First-principles data

With DFT (PBE), we obtain for 4H-SiC (+2% biaxial strain in the (11-20) plane) an elastic strain energy of 13.48 meV atom⁻¹ and an average in-plane stress (tensile positive) of 10.07 GPa.
With PBEsol0, we obtain for Cs$_2$Sn$_2$Cl$_3$Br$_3$ (space group #47) (remark: doubtful: it includes the strain energy of another functional's geometry) an energy per atom referenced to the P-4m2 atomic arrangement of -6.236 meV atom⁻¹.